{"compound": "low-density a-InGaZnO4 (ρ = 5.24 g/cm³)", "system": "In atom (neighbours O at 2.05, 2.11, 2.14, 2.16 and 2.48 Å; nearest metal Ga at 3.05 Å; 6.65 Å from the defect) at an O vacancy holding one H (charge 0; as H on metal; the missing O was bonded to 1 In, 1 Ga and 1 Zn; nearest metals Zn at 1.9 Å, In at 2.3 Å, Ga at 3.2 Å, In at 3.7 Å and In at 3.8 Å)", "method": "LAK on r²SCAN geometries", "remark": "a learned potential made the glass; it may ionize in a larger cell; this form is never the stable one in HSE06", "s contribution to the local spin moment in the PAW sphere [electrons]": 0.017, "p-electron spin moment of the atom within its PAW sphere [electrons]": 0.002, "local d spin magnetization in the PAW sphere [electrons]": 0.000}